Computed values

29 nm of Si with 3×10¹⁹ cm⁻³ P on 2×10¹⁷ cm⁻³ B, after 0.014 s at 1250 °C with 2 times the interstitials by r²SCAN solubility by mass action in a pair-diffusion simulation → electrically active surface concentration 2.97 10¹⁹ cm⁻³
60 nm of Ge with 2×10¹⁹ cm⁻³ P on 1×10¹⁶ cm⁻³ Ga, after 21 s at 633 °C by VASP (r²SCAN) with the Fermi model → electrically active surface concentration 1.93 10¹⁹ cm⁻³